GaNb<sub>10</sub>Ge (space group C2/m); HSE06; theoretical band gap: 0.00 eV
Ga<sub>7</sub>Cu (space group Fm-3m), at the lattice parameters of AgGa<sub>7</sub>; HSE06; theoretical band gap: 0.00 eV